* AgAuF₆ [P312, No. 149]: HSE (remark: doubtful) directionally averaged hole effective mass (harmonic mean) 1.575 m_e